Simulation summary

When the (010) surface plane of PbHfSr2O6 (space group P2_1/c, no. 14) (11.8 Å film) is calculated with TPSS, the calculated direct gap E_g,dir is 2.109 eV.

We ran LDA on the (010) surface of SrAgCrTe3 (space group P21/m) (4.2 Å film) and found that its maximum site-projected spin moment is 3.176 μB.

We ran LDA on the (110) surface plane of CoV8 (space group I4/mmm, no. 139) (18.5 Å film) and found that its density of states within about 0.2 eV of the Fermi energy is 1.185 states/eV per atom.

We ran HSE06 on WLi2O4-I and found that its calculated electronic band gap is 6.77 eV. Measurements on it find an optical gap of 3.5 eV (indirect allowed Tauc fit, UV-Vis Kubelka-Munk Tauc plot).